CuMn7C2 [P4/mmm] | DFT-LDA (remark: doubtful) | N(E_F): 0.807 states/eV per atom | spin polarization near the Fermi level: 46.59 % | largest atomic spin magnetic moment: 3.012 μ_B
SrZnAsF [P4/nmm] | DFT (PBEsol) (remark: doubtful) | low-frequency dielectric constant: 18
cubic AlSb, -2.4% uniaxial strain along [110] | PBE+D3(BJ) | frequency of the lowest Γ-point optical mode (negative values denote imaginary frequencies): 318.8 cm^-1 | direction-averaged optical dielectric constant: 11.68; vs lab value: unstrained AlSb (F-43m): electronic permittivity 10.2 (optical dielectric constant)
HgSe2 [Pa-3] | SCAN | density of states within about 0.4 eV of the Fermi energy: 0.172 states/eV per atom